The reaction Y* + 3 F* + HCl(g) → YF2Cl(g) + HF(g) at the added Y atom (originally bonded to 6 F) on YF3(010) with one added YF3 unit (1.66 nm² cell) was studied in ωB97M-V//r2SCAN+rVV10 (remark: r2SCAN+rVV10 missed its lab check on which materials etch), where its overall energy of reaction per atom etched equals 3.41 eV.
Within ωB97M-V//r2SCAN+rVV10, the reaction Sn* + 4 F* + 4 CH3SH(g) → Sn vacancy + Sn(SCH3)4(g) + 4 HF(g) at a top Sn atom (originally bonded to 6 F) on SnF₄ (001) surface (1.65 nm² cell) (remark: r2SCAN+rVV10 missed its lab check on which materials etch) is found to have an overall energy of reaction per atom etched of 3.65 eV.
Within RPBE//r2SCAN+rVV10, the reaction Zn* + 2 F* + Hhfac(g) → Zn vacancy + ZnF(hfac)(g) + HF(g) at a top Zn atom (originally bonded to 5 F) on ZnF₂ (101) surface (1.32 nm² cell) (remark: r2SCAN+rVV10 missed its lab check on which materials etch) is found to have an overall energy of reaction per atom etched of 1.82 eV.
The reaction Al* + 3 F* + 3 HCOOH(g) → Al vacancy + Al(HCOO)3(g) + 3 HF(g) at a top Al atom (originally bonded to 5 F) on α-AlF₃ (112̄0) surface (1.39 nm² cell) was studied in ωB97M-V//r2SCAN+rVV10 (remark: r2SCAN+rVV10 missed its lab check on which materials etch), where its overall energy of reaction per atom etched equals 3.87 eV.
The reaction Zr* + 4 F* + 3 SiH4(g) → Zr vacancy + ZrH3F(g) + 3 SiH3F(g) at a top Zr atom (originally bonded to 6 F; already out on the surface, 6.4 Å from its lattice site) on surface-fluorinated monoclinic ZrO₂(1̄11) (F coverage: 18.0 atoms/nm²) (in a rebuilt form of the surface, 1.33 nm² cell) was studied in RPBE//r2SCAN+rVV10 (remark: r2SCAN+rVV10 missed its lab check on which materials etch; the surface has many rebuilt forms, and lower ones may exist; the surface is metastable, as it has a lower form), where its overall energy of reaction per atom etched equals 4.66 eV.
The reaction Ga* + 3 F* + 2 H(Me2amd)(g) → Ga vacancy + GaF(Me2amd)2(g) + 2 HF(g) (Me2amd = N,N'-dimethylacetamidinate) at a top Ga atom (originally bonded to 6 F) on GaF₃ (011̄2) facet at its site of sixfold coordination (2.01 nm² cell) was studied in HSE06-D3(BJ)//r2SCAN+rVV10 (remark: r2SCAN+rVV10 missed its lab check on which materials etch), where its overall energy of reaction per atom etched equals 3.56 eV.
The reaction Zr* + 4 F* + en(g) → Zr vacancy + ZrF4(en)(g) (en = ethylenediamine) at a top Zr atom (originally bonded to 6 F) on β-ZrF4(100) (1.54 nm² cell) was studied in RPBE//r2SCAN+rVV10 (remark: not checked against measurements), where its overall energy of reaction per atom etched equals -0.44 eV.
Within RPBE//r2SCAN+rVV10, the reaction In* + 3 F* + PEt3(g) → In vacancy + InF3(PEt3)(g) at a top In atom (originally bonded to 6 F) on InF₃ (011̄2) surface (1.17 nm² cell) (remark: not checked against measurements) is found to have an overall energy of reaction per atom etched of 1.94 eV.